Within CCSD(T)//ωB97X-D3(BJ), the reaction SeF5(g) + e⁻ → SeF4⁺(g) + F(g) + 2e⁻ (remark: not checked against measurements) is found to have a thermochemical threshold at 0 K of 13.66 eV.

an isolated system of one neutral zinc atom and one neutral ruthenium atom (lowest unrestricted SCF solution located) was studied in scalar-relativistic LDA (remark: unlike r2SCAN's), where its net number of unpaired electrons at 0.4 Å equals 0.00 and its net number of unpaired electrons at 2.2 Å equals 2.

Within PBEsol on HSE06 geometries, a vacancy of C next to a vacancy of Si in 3C-SiC (F-43m) (3C polytype, charge -1, spin 1/2, about Cs symmetry, nucleus: Si with 4 C at 1.88 to 1.89 Å, 4.62 Å from the atom with the most spin) is found to have a ∫(ρ↑ − ρ↓) dV over the atom's Voronoi cell of 0.004 electrons.

CF4 adsorbed on H-terminated Si(110), with one H on each top Si atom (molecular adsorption, coverage 0.80 nm⁻²) was studied in HSE06-D3//r²SCAN+rVV10 (remark: not checked against measurements), where its adsorption energy (negative if bound) equals -0.11 eV.

Within rev-vdW-DF2, the band of the O-C stretch of CH3 bonded to O (the lower in wavenumber of 2 such; 2 modes per cell) at the reacting site after the step O-H* + Hf(OMe)4 → O-Hf(OMe)3* + MeOH on hydroxylated monoclinic HfO2(-111), with 2.3 terminal OH and 2.3 bridging OH per nm² (1.3 nm² cell) (remark: the product may have lower forms) is found to have an avg. bond length (stretching bonds) of 1.438 Å.

Within transition-state theory on r²SCAN+rVV10, Mo(C6H6)2 adsorbed on Cu2O(100) with bridging OH at an areal density of 5.6/nm², standing in for copper's native oxide (at a gas pressure of 10 Pa, in a 1.43 nm² simulation cell) (remark: not checked against measurements; a structure isn't fully relaxed) is found to have a log₁₀ of the equilibrium fractional surface coverage of the undissociated molecule at 250 °C, reactions excluded of -4.0.

an isolated system of one neutral lanthanum atom and one neutral tungsten atom (lowest unrestricted SCF solution located) was studied in scalar-relativistic ωB97M-V (remark: unlike r2SCAN's), where its net number of unpaired electrons at 1.8 Å equals 3 and its net number of unpaired electrons at 2 Å equals 3.

Within HSE06 hybrid DFT, O-vacancy defect near the interface of an amorphous HfO2 film on amorphous InGa3Zn2O8 (6.3 Å into the amorphous InGa3Zn2O8 from interface 1, total charge +2, reaction: H in the O vacancy + H on a nearby anion → the vacancy + H2) (remark: one path at one site in one model; the H2 is bound to the site; a doubtful saddle; the end is hardly a minimum; an unconfirmed saddle; not checked against measurements) is found to have a reverse activation energy of 0.00 eV.

An ordered monolayer of the amine C18H39N (R-NH2 → RNH2*, R = octadecyl) on bare Mo(110) substrate (packing density 3.58 molecules/nm², 1 per supercell) was studied in rev-vdW-DF2 (remark: this kind of calculation missed its lab check), where its film thickness from the topmost atom of the uncoated substrate to the topmost atom of the monolayer, ignoring hydrogen equals 16.4 Å.

NiSi2P3 (Imm2) (r2SCAN structure, axes a < c < b) was studied in r2SCAN meta-GGA, where its G/A (ballistic) across (001) equals 0.141 ×10¹⁵ S/m², its G/A (ballistic) across (100) equals 0.313 ×10¹⁵ S/m², its G/A (ballistic) across (010) equals 0.127 ×10¹⁵ S/m², its G/A (ballistic) across (110) equals 0.305 ×10¹⁵ S/m², its G/A (ballistic) across (101) equals 0.281 ×10¹⁵ S/m² and its G/A (ballistic) across (011) equals 0.139 ×10¹⁵ S/m².

An O atom (neighbours In at 2.12 Å (which has 4 O), In at 2.14 Å (5 O), In at 2.29 Å (6 O), In at 2.36 Å (6 O); 2.42 Å from the defect) at an O vacancy holding two H (charge 0; as two H on metals; the missing O was bonded to 3 In; nearest metals In at 2.0 Å, In at 2.1 Å, In at 2.3 Å, In at 2.8 Å and In at 3.3 Å) in amorphous indium-zinc oxide (5:1 In:Zn) was studied in r2SCAN meta-GGA (remark: not checked against measurements; a learned potential made the glass; with the core hole its sign may differ), where its O 1s XPS binding energy shift (initial-state approximation) referenced to the mean of all O sites in the defect-free film equals 0.44 eV and its initial-state ΔBE(O 1s) vs. the same atom without the defect equals -0.18 eV.

the aqueous cleavage of the Si-H bond of Si(OSiH3)3-H (a cluster model of silicon's native oxide) by HO2⁻ (keeping its O-O bond) (3 additional explicit water molecules, 1 M etchant, associative mechanism) was studied in LC-ωPBE-D3(BJ)/SMD//B3LYP-D4 (remark: this method missed its lab check), where its Gibbs free energy of association of the separated reactants into the reactant complex at 25 °C equals 27.2 kJ mol⁻¹, its Gibbs free energy of the first transition state (Si-O bond formation) relative to the separated reactants at 25 °C equals 41.1 kJ mol⁻¹, its ΔGIM relative to the sum of the isolated reactants (adduct intermediate, T = 25 °C) equals 4.3 kJ mol⁻¹, its relative Gibbs energy of TS2 (Si-H cleavage and H transfer, 25 °C, separated reactants = 0) equals 51.4 kJ mol⁻¹ and its Gibbs free energy of the product complex relative to the separated reactants at 25 °C equals -60.2 kJ mol⁻¹.

Within PBE0-D3(BJ) on r²SCAN+rVV10 geometries, the reaction Si-H + CH3OH → Si-OCH3 + H2 of one molecule with one Si-H bond in hydrogenated amorphous silicon carbonitride (a-SiCN:H, 39 at.% H, Si36N22C28H54 cell) (for a representative 1.49 Å bond between the Si under attack (bound to 1 H, 2 N, 1 C) and the leaving-group H (bound to 1 Si)) (remark: not checked against measurements; the glass is a bond-switching model) is found to have a reactant complex energy with respect to the isolated molecule and the empty glass of -0.56 eV.

Within r²SCAN+rVV10//rev-vdW-DF2, decomposition of adsorbed CCHCHCH(C)O to adsorbed CHCHC and adsorbed CCHO on the Ir(211) surface (remark: not checked against measurements) is found to have a ΔE_rxn (species adsorbed separately) of -0.78 eV.

The reaction Ru(tmm)(CO)3 → Ru(tmm)(CO)2* + CO (Ru(tmm)(CO)3 = tricarbonyl(trimethylenemethane)ruthenium) at a full inhibitor layer of butylphosphonic acid (bound by BuPO3H2 + OH* → PC4H10O3* + H2O; 1.4 per nm²) on amorphous WO3 slab with a surface OH density of 4.1 per nm², modeling the native oxide on tungsten (A = 1.46 nm² per cell) was studied in rev-vdW-DF2//r²SCAN+rVV10 (remark: not checked against measurements; an unconfirmed saddle; one patch of a glass that a learned potential made), where its apparent barrier (transition state vs. separated reactants) equals 1.16 eV, its ΔE‡ (from the adsorbed state) equals 1.79 eV and its change in transition-state energy on inhibition, inhibited minus uninhibited, most favourable site on each surface equals 0.10 eV.

Within GGA-PBEsol, monoclinic (P21/c) Hf0.5Zr0.5O2 with Gd on 6.25% and Ge on 3.12% of cation sites and compensating vacancies on 1.56% of O sites (zero stress, one Zr15Hf14Gd2GeO63 special quasirandom structure (SQS)) (remark: not checked against measurements; 4f levels left out) is found to have a computed band gap Eg (counting any defect levels) of 3.56 eV.

gaseous EtSH (name: ethanethiol) was studied in ωB97X-D3(BJ), where its zero point energy (ZPE) equals 2.058 eV.

Within transition-state theory on rev-vdW-DF2//r²SCAN+rVV10, Mo(CO)6 adsorbed on a full inhibitor layer of trichloro(propyl)silane (bound by Si(nPr)Cl3 + H* → SiC3H7Cl2* + HCl; 2.6 per nm²) on amorphous Si3N4 film surface with NH2 and NH site densities of 4.3 and 4.3 nm⁻², respectively (A = 1.16 nm² per cell) (remark: not checked against measurements; one patch of a glass that a learned potential made; the slab has a lower form; with estimated vibrations) is found to have an Arrhenius activation energy of molecular desorption at 250 °C of 0.41 eV, a base-10 logarithm of the rate constant for desorption of the intact molecule in s⁻¹ at 150 °C of 11.5, a base-10 logarithm of the rate constant for desorption of the intact molecule in s⁻¹ at 250 °C of 12.4 and a base-10 logarithm of the rate constant for desorption of the intact molecule in s⁻¹ at 350 °C of 13.1.

the reaction Ni(dmap)* → Ni* + dmap* on Ni(111) (dmap: 1-dimethylamino-2-propoxide) was studied in harmonic transition-state theory on r²SCAN+rVV10//rev-vdW-DF2 (remark: the same calculation in rev-vdW-DF2 missed its lab check on barriers; close to its periodic image, so may depend on the cell's size; no saddle, as the path falls straight to the products), where its log10 kf(200 °C) in s⁻¹ equals 5.5, its log10 kf(300 °C) in s⁻¹ equals 6.6, its log10 kf(400 °C) in s⁻¹ equals 7.3 and its log₁₀(k_−1/s⁻¹), reverse step, per site with θ = 1 for each reacting adsorbate, T = 300 °C equals 9.0.

Within r²SCAN+rVV10, a slab of hexagonal wurtzite GaN(0001) in contact on both sides with the (0001) surface of short-circuited rhenium electrodes (8 cation planes thick, hcp Re strained to fit the film, abrupt single-domain model) (remark: not checked against measurements) is found to have a P⊥(mid-film)/P⊥(bulk) of 102 %.

The reaction O-SiHCl2* + H2O + H2O → O-SiHCl(OH)* + HCl + H2O (co-reactant's ligand exchange; following O-H* + SiHCl3 → O-SiHCl2* + HCl; the grafted Si is bonded to one O of the surface) on low-cristobalite SiO2(101) with 4.9 single silanol groups per square nanometre (A = 1.63 nm² per surface cell) was studied in r²SCAN+rVV10, where its Bader charge of reacting Si (TS) equals 3.11 e and its Bader charge of reacting Cl (TS) equals -0.74 e.

Within ωB97M-V/SMD//B3LYP-D4 with no outer waters, aqueous [Sr(NH3)(H2O)8]²⁺ (tricapped trigonal prismatic, singlet) is found to have a Sr–NH3 Wiberg bond index of 0.06, a minimum strontium–water Wiberg bond index of 0.04 and a greatest Sr–Ow Wiberg index among the water ligands of 0.05.

atomic F adsorbed on hydroxylated α-Al2O3(1-102), with 4.1 terminal OH and 4.1 bridging OH per nm² (at an adsorbate coverage of 0.82 per square nanometre) was studied in ωB97M-V//r²SCAN+rVV10 (remark: not checked against measurements; a bond of the surface opens), where its adsorption energy (negative if bound) equals -2.91 eV and its adsorption energy with respect to 1/2 F2(g) equals -2.09 eV.

the gas-phase reaction WCl5 + Si(CH3)(OSiH3)3 → W(CH3)Cl4 + SiCl(OSiH3)3 (second reactant: a molecular model of a methyl; surface modeled: a low-k organosilicate) was studied in ωB97X-D3(BJ), where its length of the new tungsten–carbon bond in the first reaction product equals 2.07 Å, its Mayer bond order between the newly bonded W and C atoms in the first product equals 1.13, its partial atomic charge (Hirshfeld) on W in product 1 equals 0.53 e, its length of the newly formed Si–Cl bond in the second product equals 2.06 Å, its Si–Cl Mayer bond order in the second product (new bond) equals 1.12 and its Hirshfeld partial charge on Si at the reaction center of the second product equals 0.57 e.